Formula	Symmetry	Theory	net spin moment [μB/atom]
cubic perovskite cesium manganese chloride	-	LDA	0.0
Y-Fe compound Y₈Fe	#189	PBEsol+SOC	0.1